First-principles data

formula & symmetry & case & theory & remark & result \\
\hline
amorphous In-Ga-Zn oxide (In:Ga:Zn = 1:4:1) & - & Ga atom (bonded to 6 O; 3.44 Å from the defect) at interstitial H (charge +1; as a hydroxyl; nearest metals In at 2.4 Å, Ga at 2.5 Å, Ga at 2.6 Å, Ga at 2.8 Å and Ga at 3.0 Å) & r2SCAN meta-GGA & such values missed their lab check; a learned potential made the glass; the sign means little, as η is near 1 & ⁷¹Ga QCC (C_Q) 12.0 MHz; electric-field-gradient (EFG) asymmetry η 0.95 \\
W at the Σ17 (530)[001] symmetrical tilt grain boundary in body-centred cubic Mo & - & replacing molybdenum 1.9 Å from the grain-boundary plane, one solute atom for every 0.87 nm² & r2SCAN meta-GGA & this method missed its lab check & energy change on moving the solute from a substitutional site in bulk Mo to the segregation site 0.09 eV \\
polar orthorhombic HfO₂ (space group Pca2_1) with 3.12% of the cations replaced by Lu and 3.12% by Ta & - & zero stress, one Hf₃₀LuTaO₆₄ special quasirandom structure (SQS) & DFT-LDA & not checked against measurements & computed energy gap (counting any defect levels) 3.69 eV \\
bare TiN(100) & - & reaction imidazole → C3H3N2* + H* (by C-H scission, on the surface's metal atoms), 1.16 nm² cell, gas at 10 Pa & transition-state theory on optB88-vdW//r²SCAN+rVV10 & r2SCAN+rVV10 missed its lab check on sticking probabilities; assumes that the H is carried off; its electronic state is in doubt & log10 of net reaction events per site per second at 150 °C, disregarding competing reactions 0.5; log10 of net reaction events per site per second at 250 °C, disregarding competing reactions 0.5; log10 of net reaction events per site per second at 350 °C, disregarding competing reactions 0.5; log10 of net reaction events per site per second at 450 °C, disregarding competing reactions 0.4 \\
pristine Cu(111) & - & ordered monolayer of the amine C10H6F17N (R-NH2 → RNH2*, R = 1H,1H,2H,2H-perfluorodecyl), 3.04 molecules/nm², 1 per cell & BEEF-vdW on rev-vdW-DF2 geometries & this kind of calculation missed its lab check; such changes were mostly too negative & ΔWF upon coating -1.12 eV \\
step from cyclo[CH(O)CH₂CH₂CHCHCH]* and O* (initial state) to cyclo[CCHCH(O)CH₂CH₂CH]* and OH* (final state) on the W(110) facet & - & - & harmonic transition-state theory on rev-vdW-DF2 & this method missed its lab check on barriers & log10 k_fwd (s⁻¹ per site, unit coverages) at 200 °C -1.6; log10 k_fwd (s⁻¹ per site, unit coverages) at 300 °C 1.0; log10 k_fwd (s⁻¹ per site, unit coverages) at 400 °C 2.8; log10 kb (s⁻¹ per site, unit coverages) at 300 °C 6.8 \\
bare Co(0001) & - & surface Co atom (bonded to H and 9 Co; level with the adsorbate-free surface's top heavy atom; one of 3 alike) beside adsorbed atomic H, coverage 1.19 per nm² & PBEsol ΔSCF on r²SCAN+rVV10 geometries & about the mean of a spin-split line & Co 2p3/2 relative binding energy (substrate line set to zero) -0.16 eV \\
gas-phase dipolar dissociation e⁻ + GeH₂(CO) → GeH₂⁻ + CO⁺ + e⁻ & - & - & PBE0-D3(BJ)//ωB97X-D3(BJ) & not checked against measurements & 0 K thermochemical threshold energy 13.73 eV \\
amorphous oxide of In and Zn in the atomic ratio 1:1 & - & In atom (bonded to 5 O at 2.04 to 2.33 Å), melt-quench model no. 2, without defects & HSE06 on r²SCAN geometries & such values missed their lab check, which had only other elements; a learned potential made the glass; the sign means little, as η is near 1 & ¹¹⁵In quadrupolar coupling constant C_Q -290 MHz \\
amorphous Ta₂O₅ surface with an OH density of 4.7 nm⁻² & - & inhibitor layer of acetic acid (bound by AcOH + OH* → C2H3O2* + H2O), 1.27 nm² periodic slab model & optB88-vdW//r²SCAN+rVV10 & r2SCAN+rVV10 missed its lab check on layers' densities and losses; one patch of a glass that a learned potential made; the slab has a lower form & coverage at saturation, defined by site exhaustion or by further molecules gaining over 0.9 eV less than the first 3.9 molecules per nm² \\
the asymmetric 33.6° grain boundary (-2 -13 5)/(-3 -3 2) (Σ33) in bcc Nb & - & - & r2SCAN meta-GGA & - & largest interstitial site radius, center to nearest nucleus 2.21 Å \\
non-crystalline Ga₂O₃ & - & O atom (bonded to 3 Ga; 2.94 Å from the defect) at an O vacancy (charge 0; the missing O was bonded to 3 Ga; nearest metals Ga at 1.3 Å, Ga at 1.7 Å, Ga at 3.0 Å, Ga at 3.2 Å and Ga at 3.3 Å) & r2SCAN meta-GGA & such values missed their lab check; a learned potential made the glass; includes a lasting rearrangement of the glass & NQCC C_Q for ¹⁷O 5.16 MHz; electric-field-gradient (EFG) asymmetry η 0.38 \\
bond cleavage in gaseous SO₂Br₂⁻ yielding SO₂Br⁻ and a neutral Br atom & - & - & ωB97M-V//ωB97X-D3(BJ) & not checked against measurements & ΔE_diss(0 K) 0.72 eV \\
amorphous oxide of In and Zn in the atomic ratio 1:5 & - & Zn atom (neighbours O at 1.86, 1.91, 1.98 and 2.09 Å; H at 1.81 Å; nearest metal In at 2.90 Å; 1.81 Å from the defect) at interstitial H (charge 0; as H on metal; nearest metals Zn at 1.8 Å, In at 2.0 Å, Zn at 2.8 Å, Zn at 2.9 Å and Zn at 3.0 Å) & r2SCAN meta-GGA & a learned potential made the glass; the structure isn't a minimum in HSE06; the isotropic part lacks core polarization; this form is never the stable one in HSE06 & a_iso(⁶⁷Zn) -52.0 MHz; ⁶⁷Zn hyperfine coupling Axx (smallest-magnitude principal value) -37.8 MHz; intermediate-magnitude principal value of the ⁶⁷Zn hyperfine tensor -51.8 MHz; largest-magnitude ⁶⁷Zn A-tensor principal component -66.4 MHz \\
amorphous Al₂O₃ surface with an OH density of 7.2 nm⁻² & - & reaction O-H* + Mo(PhEt)2 → O-Mo(PhEt)(PhEt·H)* (Mo(PhEt)2 = bis(ethylbenzene)molybdenum), 2.22 nm² periodic slab model & rev-vdW-DF2//r²SCAN+rVV10 & r2SCAN+rVV10 missed its lab check on barriers; a lower path may exist; one patch of a glass that a learned potential made; other bonds change too; the slab has a lower form & reaction barrier from the adsorbed state 1.42 eV; TS energy relative to separated reactants 0.46 eV \\
interstitial H in amorphous In-Zn oxide (In:Zn = 2:1) & - & 168-atom sample no. 8, Fermi level at the conduction band minimum, against ½H2 & HSE06 (relaxed in HSE06) & a learned potential made the glass; the activation energy is too high, to judge by measurements; corrected for the glass's own relaxation & formation energy of the most stable site plus percolation barrier for migration, charge +1 -0.21 eV \\
gas-phase ion-pair dissociation e⁻ + GaCl₂(OSiH₃) → GaCl(OSiH₃)⁺ + Cl⁻ + e⁻ & - & - & B2GP-PLYP-D3(BJ)//ωB97X-D3(BJ) & not checked against measurements & 0 K thermochemical threshold energy 8.42 eV \\
isolated slab with 12 metal-atom layers built from bulk ferroelectric Pca21 ZrO₂ in the (101) orientation & - & c-axis polarization, per 37 Å² cell: 1 extra F⁻ on the positive side, 1 F in place of O on the negative side & r²SCAN+rVV10 & not checked against measurements & ECoN in cation layer 7 (numbered from the positive face of the polarization) 6.8; ECoN in cation layer 8 (numbered from the positive face of the polarization) 6.7; ECoN in cation layer 9 (numbered from the positive face of the polarization) 6.6; ECoN in cation layer 10 (numbered from the positive face of the polarization) 6.7; ECoN in cation layer 11 (numbered from the positive face of the polarization) 6.5; ECoN in cation layer 12 (numbered from the positive face of the polarization) 5.1 \\
the gas-phase dissociation TaCl2(NH2)⁻ → TaCl(NH2)⁻ + Cl & - & - & ωB97M-V//ωB97X-D3(BJ) & not checked against measurements; a ground state's spin is unsure & ΔE_diss(0 K) 4.85 eV \\
fully lithiated graphite (LiC₆) & - & - & DFT (PBEsol) & not checked against measurements & square of the intraband plasma energy along the a axis 45.6 eV²; c-axis Drude plasma energy squared 8.12 eV² \\
a-In–Ga–Zn–O with cation ratio In:Ga:Zn = 4:2:3 & - & In atom (neighbours O at 2.06, 2.09, 2.25 and 2.49 Å; H at 1.82 Å; nearest metal Zn at 3.28 Å; 1.82 Å from the defect) at interstitial H (charge -1; as H on metal; nearest metals In at 1.8 Å, In at 2.0 Å, Ga at 2.8 Å, Zn at 3.3 Å and Zn at 3.4 Å) & LAK on r²SCAN geometries & such values missed their lab check, which had only other elements; a learned potential made the glass; usually not the lowest form at this charge; includes a lasting rearrangement of the glass & ¹¹⁵In quadrupolar coupling constant C_Q 326 MHz; electric-field-gradient (EFG) asymmetry η 0.65 \\
vacant O site near the interface of (001)-oriented monoclinic HfO₂ on amorphous SiO₂ & - & 0.2 Å into the monoclinic HfO2 from interface 1, total charge 0, reaction: the O vacancy + H2 → 2 H on its cations & HSE06 hybrid DFT & one path at one site in one model; not checked against measurements & EIS relative to neutral site + H₂(g) 0.02 eV; ETS relative to neutral site + H₂(g) 0.84 eV; final-state energy relative to the isolated neutral site and gas-phase H₂ -0.86 eV \\
gas-phase oxidative addition Ir(MeCp) + HI → IrH(MeCp)I & - & - & PBE0-D3(BJ)//ωB97X-D3(BJ) & the same calculation in ωB97M-V missed its lab check on activation energies; strong spin-orbit coupling is left out & TS enthalpy relative to isolated reactants (triplet surface, T = 298 K) -108.5 kJ/mol \\
W_5 cluster on the clean ZrN(100) surface & - & minimum-energy piled-up or vertical arrangement & r²SCAN+rVV10 & the program warned about an electronic state & shortest intracluster W–W distance 2.54 Å; nearest-neighbour distance to surface N 2.04 Å; total Bader charge of the cluster -0.24 e; cluster net spin magnetic moment from Hirshfeld analysis 2.5 Bohr magnetons; cluster adhesion energy referenced to the unrelaxed gas-phase cluster in its supported shape (positive means bound) 13.02 eV \\
gaseous PtO & - & name: platinum monoxide & PBE0-D3(BJ)//ωB97X-D3(BJ) & the singlet is spin-contaminated, so the true gap is probably about twice this & relative electronic energy of the singlet (triplet = 0) 0.33 eV \\
TaN & P-6m2, #187 & WC structure, sheared on the (0001) plane in the [2-1-10] direction, all other stresses zero & DFT (PBEsol) & - & τ_true at shear strain γ = 1.4% 3.56 GPa; τ_true at shear strain γ = 3.5% 8.84 GPa; τ_true at shear strain γ = 7% 17.2 GPa; τ_true at shear strain γ = 10.5% 24.7 GPa; τ_true at shear strain γ = 14% 31.0 GPa \\
gas-phase silylation Nb((CH3)3CN)(N(CH3)2)3 + SiH4 → Nb((CH3)3CN)(N(CH3)2)2(SiH3) + HN(CH3)2 & - & - & ωB97X-D3(BJ) & - & ΔS_rxn at 298 K and 1 bar 59.2 J/(mol K); zero-point vibrational energy contribution to the heat of reaction 10.4 kJ/mol \\
Lu₅Ni₂In₄ & Pbam, #55 & after r2SCAN structural relaxation, unit cell with c < a < b & r²SCAN+SOC + Boltzmann transport with a constant relaxation time & the same calculation in r2SCAN missed its lab check on Hall coefficients for a constant mean free path; so anisotropic that a polycrystal's value can lie far from the mean & ordinary Hall coefficient for B ∥ a and ωcτ ≪ 1 at 295 K (RH < 0 for electrons) -0.110 ×10⁻¹⁰ m³/C; low-field ordinary Hall constant at 295 K for a field applied along the b direction (positive if hole-like) 2.55 ×10⁻¹⁰ m³/C; low-field ordinary RH (295 K, H ∥ c) -0.538 ×10⁻¹⁰ m³/C; orientationally averaged weak-field ordinary Hall coefficient at 295 K 0.635 ×10⁻¹⁰ m³/C \\
polar orthorhombic ZrO₂ (space group Pca2_1) with 3.12% of the cations replaced by Ga and 3.12% by Ta & - & zero stress, one Zr₃₀GaTaO₆₄ special quasirandom structure (SQS) & DFT (PBEsol) & - & tr(ε^S)/3 (static, relative) 26.9; long-axis (a) static dielectric constant, strain-clamped 22.7; b-axis static k value at fixed strain 29.6; low-frequency dielectric constant along [001], the polar axis, at constant strain 28.5 \\
NiPdGe & P4/nmm, #129 & r2SCAN-relaxed structure & HSE06 hybrid DFT & - & resistivity–mean free path product for transport along a, constant-λ approximation 24.4 ×10⁻¹⁶ Ω m²; product of bulk resistivity and electron mean free path for current along c, with constant mean free path 29.9 ×10⁻¹⁶ Ω m²; ρλ product (constant mean free path, from the direction-averaged conductivity) 26.0 ×10⁻¹⁶ Ω m² \\
Ni & Fm-3m & interstitial C, ferromagnetic, most stable site, C next to 6 Ni & RPBE & - & shortest C-Ni interatomic distance 1.86 Å; distance between the C atom and the closest Ni site of the perfect lattice 1.78 Å \\
Al in place of one Pt atom 1.0 Å below the Si-terminated PtSi(011) surface & - & axes b < a < c, Al relaxes off the site & r²SCAN+rVV10 on rescaled rev-vdW-DF2 geometries & the same calculation in rev-vdW-DF2 missed its lab check on pure metals & formation energy of substitutional Al on the Pt site (referenced to the elemental solids) 1.39 eV; energy change on moving the impurity to this site from an equivalent site 4.0 Å below the surface -0.62 eV \\